Calculated properties

compound, symmetry, method, elastic constant (C11) [GPa], elastic constant (C12) [GPa], elastic constant (C13) [GPa], elastic constant (C22) [GPa], elastic constant (C23) [GPa], elastic constant (C33) [GPa]
MgCrSi2O6, C2/c, r²SCAN+U, 159, 63.8, 73.9, 171, 77.0, 305